First-principles data

gas-phase reaction Cu(P(CH3)3)Cp → Cu(P(CH3)3) + Cp by r²SCAN+rVV10//PBE0-D3(BJ) (remark: not checked against measurements) -> molar enthalpy of reaction at 298 K 362.6 kJ/mol
gas-phase reaction SnCl2 + HF → SnFCl + HCl by ωB97M(2)//PBE0-D3(BJ) (remark: not checked against measurements) -> reaction enthalpy change, ΔH_rxn (298 K) 17.1 kJ/mol
the gas-phase ligand exchange ScCl3 + SiH2I2 → ScCl2I + SiH2ClI by ωB97M-V//ωB97X-D3(BJ) (remark: not checked against measurements) -> enthalpy change from reactants to products at 298 K -2.1 kJ/mol, free enthalpy of reaction ΔrG at 100 °C and 1 bar -7.0 kJ/mol, free enthalpy of reaction ΔrG at 200 °C and 1 bar -8.3 kJ/mol, free enthalpy of reaction ΔrG at 300 °C and 1 bar -9.6 kJ/mol, free enthalpy of reaction ΔrG at 400 °C and 1 bar -10.8 kJ/mol
abstraction reaction RuCl4 + SiH3 → RuCl3 + SiH3Cl in the gas phase by PW6B95-D3(BJ)//ωB97X-D3(BJ) (remark: the same calculation in ωB97M-V missed its lab check on transition metals' reaction enthalpies; a ground state's spin is unsure) -> enthalpy change from reactants to products at 298 K -209.4 kJ/mol
the gas-phase reaction CF3CHCHC(CF3)O → CF3CHCHCO + CF3 by rev-vdW-DF2//PBE0-D3(BJ) (remark: not checked against measurements) -> molar enthalpy of reaction at 298 K 296.9 kJ/mol
gas-phase reaction CH3N(CH3)CHCH2 → CH3NCHCH2 + CH3 by ωB97M-V//PBE0-D3(BJ) -> molar enthalpy of reaction at 298 K 290.4 kJ/mol
gas-phase reaction cyclo[CH(CH3)CH2CH2CH2CH2] → cyclo[C(CH3)CH2CH2CH2CH] + H2 by PBE0-D3(BJ) (remark: not checked against measurements) -> molar enthalpy of reaction at 298 K 114.3 kJ/mol, reaction entropy at 298 K and 1 bar 127 J/(mol K)
gas-phase ligand exchange between MoF6 and SiH(CH3)3 to form MoHF5 and SiF(CH3)3 by ωB97M-V//ωB97X-D3(BJ) (remark: not checked against measurements) -> enthalpy change from reactants to products at 298 K -44.2 kJ/mol, free enthalpy of reaction ΔrG at 100 °C and 1 bar -52.9 kJ/mol, free enthalpy of reaction ΔrG at 200 °C and 1 bar -55.1 kJ/mol, free enthalpy of reaction ΔrG at 300 °C and 1 bar -57.3 kJ/mol, free enthalpy of reaction ΔrG at 400 °C and 1 bar -59.5 kJ/mol
gas-phase ligand exchange between Si(CH3)4 and Zn(C2H5)2 to form Si(CH2CH3)(CH3)3 and Zn(C2H5)(CH3) by r²SCAN-D4//ωB97X-D3(BJ) (remark: not checked against measurements) -> enthalpy change from reactants to products at 298 K -7.7 kJ/mol
the gas-phase reaction Ru(CH2CHCHCH2)(PhEt) → Ru(CH2CHCHCH2) + PhEt, PhEt: ethylbenzene by rev-vdW-DF2//PBE0-D3(BJ) (remark: not checked against measurements) -> molar enthalpy of reaction at 298 K 308.5 kJ/mol
gas-phase reaction IrI3 + NH3 → IrI2(NH2) + HI by PBE0-D3(BJ) (remark: not checked against measurements; a ground state's spin is unsure) -> reaction enthalpy change, ΔH_rxn (298 K) 52.4 kJ/mol, reaction entropy at 298 K and 1 bar -15 J/(mol K)
the gas-phase reaction SiH(NMe2)3 → SiH2(NMe2)2 + MeN=CH2 by CCSD(T)//PBE0-D3(BJ) (remark: not checked against measurements) -> reaction enthalpy change, ΔH_rxn (298 K) 161.0 kJ/mol
gas-phase reaction AlH(CH3)2 → Al(CH2)(CH3) + H2 by optB88-vdW//PBE0-D3(BJ) (remark: not checked against measurements) -> molar enthalpy of reaction at 298 K 251.3 kJ/mol
gas-phase reaction Fe(Me-amd)2 + H2O → Fe(OH)(Me-amd) + HMe-amd, Me-amd: N,N'-dimethylacetamidinato by r²SCAN-D4//PBE0-D3(BJ) (remark: not checked against measurements; a ground state's spin is unsure) -> reaction enthalpy change, ΔH_rxn (298 K) 26.8 kJ/mol
gas-phase reaction PH2(NiPr2) → PH + HNiPr2 by ωB97M(2)//PBE0-D3(BJ) (remark: not checked against measurements) -> reaction enthalpy change, ΔH_rxn (298 K) 200.3 kJ/mol
HfCl4 + Si2H6 → Hf(SiH3)Cl3 + SiH3Cl (silylation, gas phase) by PBE0-D3(BJ)//ωB97X-D3(BJ) (remark: not checked against measurements) -> enthalpy change from reactants to products at 298 K 112.8 kJ/mol
gas-phase ligand exchange between MoO2I2 and SiH(CH3)3 to form MoH(O)2I and SiI(CH3)3 by PBE0-D3(BJ)//ωB97X-D3(BJ) (remark: not checked against measurements) -> enthalpy change from reactants to products at 298 K 35.0 kJ/mol
the gas-phase reaction cyclo[C(CH3)CH2CH2CH2CH2CH] → cyclo[C(CH3)CHCH2CH2CHCH] + H2 by ωB97M(2)//PBE0-D3(BJ) (remark: not checked against measurements) -> molar enthalpy of reaction at 298 K 119.8 kJ/mol
gas-phase reaction BH2I → BI + H2 by CCSD(T)//PBE0-D3(BJ) (remark: not checked against measurements) -> molar enthalpy of reaction at 298 K 272.4 kJ/mol
gas-phase reaction WO2F → WO2 + F by rev-vdW-DF2//PBE0-D3(BJ) -> molar enthalpy of reaction at 298 K 611.9 kJ/mol
gas-phase reaction TaCl4(OMe) → TaHCl4 + HCHO by PBE0-D3(BJ) (remark: not checked against measurements) -> reaction enthalpy change, ΔH_rxn (298 K) 244.7 kJ/mol, reaction entropy at 298 K and 1 bar 154 J/(mol K)
gas-phase reaction CH2CHNH2 → C2H2 + NH3 by ωB97M(2)//PBE0-D3(BJ) (remark: not checked against measurements) -> molar enthalpy of reaction at 298 K 133.0 kJ/mol
gas-phase reaction MoOI4 → MoOI3 + I by PBE0-D3(BJ) (remark: not checked against measurements) -> molar enthalpy of reaction at 298 K 87.0 kJ/mol, reaction entropy at 298 K and 1 bar 138 J/(mol K)
gas-phase reaction Al(CH3)3 + Si(O)(OSiH3)3 → Al(CH2)(CH3)2 + Si(OH)(OSiH3)3, second reactant: a molecular model of a non-bridging oxygen, which is an Si-O radical; surface modeled: silica by CCSD(T)//ωB97X-D3(BJ) (remark: not checked against measurements; the pair has a much lower bound form, so the molecule may stay on the site instead) -> enthalpy change from reactants to products at 298 K -107.6 kJ/mol
gas-phase reaction Ti(CH3)Cl3 → Ti(CH3)Cl2 + Cl by r²SCAN+rVV10//PBE0-D3(BJ) (remark: not checked against measurements) -> molar enthalpy of reaction at 298 K 438.4 kJ/mol
gas-phase reaction Si(CH3)3(OC(CH3)(CHC(CH3)(O))) → Si(CH3)3(OC(CH2)(CHC(CH3)(O))) + H by ωB97M-V//PBE0-D3(BJ) (remark: not checked against measurements) -> molar enthalpy of reaction at 298 K 371.0 kJ/mol
gas-phase reaction Sr(acac)2 + H2O → Sr(OH)(acac) + Hacac, acac: acetylacetonato by PBE0-D3(BJ) (remark: not checked against measurements) -> reaction enthalpy change, ΔH_rxn (298 K) 121.3 kJ/mol, reaction entropy at 298 K and 1 bar 52 J/(mol K)
the gas-phase reaction Al(CH3)3 + Si(OCH3)(OSiH3)3 → Al(OSi(OSiH3)3)(CH3)2 + C2H6, second reactant: a molecular model of a methoxy group; surface modeled: silica by PBE0-D3(BJ)//ωB97X-D3(BJ) (remark: not checked against measurements; the new group bends back onto the metal, which a surface may not allow) -> enthalpy change from reactants to products at 298 K -220.4 kJ/mol
the gas-phase oxidative addition Ir(MeCp) + SiH2Cl2 → IrH(SiHCl2)(MeCp) by PBE0-D3(BJ)//ωB97X-D3(BJ) (remark: the same calculation in ωB97M-V missed its lab check on transition metals' reaction enthalpies; strong spin-orbit coupling is left out) -> enthalpy change from reactants to products at 298 K -362.9 kJ/mol
gas-phase reaction SiF3(NEtMe) → SiHF3 + MeN=CHMe by PBE0-D3(BJ) (remark: not checked against measurements) -> reaction enthalpy change, ΔH_rxn (298 K) 156.0 kJ/mol, reaction entropy at 298 K and 1 bar 161 J/(mol K)
gas-phase reaction MoOCl3 → MoOCl2 + Cl by ωB97M-V//PBE0-D3(BJ) -> molar enthalpy of reaction at 298 K 314.5 kJ/mol
gas-phase formation of MoO2FI and HF from MoO2F2 and HI by protonolysis by ωB97M-V//ωB97X-D3(BJ) (remark: this method missed its lab check on transition metals' reaction enthalpies) -> enthalpy change from reactants to products at 298 K 7.2 kJ/mol, free enthalpy of reaction ΔrG at 100 °C and 1 bar 6.0 kJ/mol, free enthalpy of reaction ΔrG at 200 °C and 1 bar 5.7 kJ/mol, free enthalpy of reaction ΔrG at 300 °C and 1 bar 5.3 kJ/mol, free enthalpy of reaction ΔrG at 400 °C and 1 bar 5.0 kJ/mol